Simulation summary

Calculations on P substituting for N (next to 3 Mo and 3 W) in WMo3N4 (P-6m2) (1 in 16) with PW91 yield a density of states within about 0.4 eV of the Fermi energy of 0.420 states/eV per atom.
With PET-MAD-S 1.6+D3(BJ) (machine-learned potential), we obtain for monoclinic Li3Zn2SbO6 (C2/m, #12) an average volume per atom of 9.4 A^3/atom.